Computed values

Q: What does r2SCAN+rVV10 give for C11H16Cl2CuN4 (space group No. 2)?
A: The magnetic moment per atom is 0.0 Bohr magnetons per atom.